Simulation summary

- a-HfO2 (6.7 OH/nm²), reaction O-H* + Hf(NMe2)4 → O-Hf(NMe2)3* + HNMe2 (Hf(NMe2)4 = tetrakis(dimethylamido)hafnium) at a full inhibitor layer of p-toluidine (bound by toluidine + OH* → C7H8N* + H2O; 4.2 per nm²), 1.19 nm² cell, gas at 10 Pa: transition-state theory on r2SCAN+rVV10 (remark: not checked against measurements; from a constrained structure, not a true saddle; one patch of a glass that a learned potential made; the final products' energy is unknown; with estimated vibrations) log₁₀ of the net reaction rate per surface site (s⁻¹) at 150 °C, side reactions ignored -67.7, log₁₀ of the net reaction rate per surface site (s⁻¹) at 250 °C, side reactions ignored -55.8, log₁₀ of the net reaction rate per surface site (s⁻¹) at 350 °C, side reactions ignored -47.7